Computed values

PBEsol with the coupling to phonons gives tetragonal Ti<sub>2</sub>CN in P4/mmm a Sommerfeld constant γ of 4.33 mJ/(mol K²).
PBEsol with the coupling to phonons predicts that rhombohedral intermetallic La<sub>4</sub>Yb in R-3m has a Sommerfeld constant γ of 63.19 mJ/(mol K²).
PBEsol with the coupling to phonons gives tetragonal ZrGeSb in P4/nmm a Sommerfeld constant γ of 3.03 mJ/(mol K²).
PBEsol with the coupling to phonons predicts that orthorhombic Ba<sub>2</sub>BeSi<sub>3</sub> (barium beryllium silicide) in Imm2 has a Sommerfeld constant γ of 7.29 mJ/(mol K²).
PBEsol with the coupling to phonons predicts that orthorhombic intermetallic Nb<sub>2</sub>Be<sub>2</sub>Al in Fdd2 has a Sommerfeld constant γ of 8.01 mJ/(mol K²).
PBEsol with the coupling to phonons gives tetragonal intermetallic MgHg<sub>2</sub> in I4/mmm a Sommerfeld constant γ of 2.75 mJ/(mol K²).
PBEsol with the coupling to phonons predicts that AcTc4Sn2 in Cmmm has a Sommerfeld constant γ of 9.99 mJ/(mol K²).
PBEsol with the coupling to phonons predicts that NbH in Cccm has a Sommerfeld constant γ of 1.65 mJ/(mol K²).
PBEsol with the coupling to phonons gives Ba2PdZn in Amm2 a Sommerfeld constant γ of 8.63 mJ/(mol K²).
PBEsol with the coupling to phonons gives cubic intermetallic Li<sub>2</sub>ZnAl in F-43m a Sommerfeld constant γ of 2.93 mJ/(mol K²).
PBEsol with the coupling to phonons gives rhombohedral intermetallic La<sub>4</sub>Ac in R-3m a Sommerfeld constant γ of 82.10 mJ/(mol K²).
PBEsol with the coupling to phonons predicts that cubic intermetallic YMgIr<sub>4</sub> in F-43m has a Sommerfeld constant γ of 29.59 mJ/(mol K²).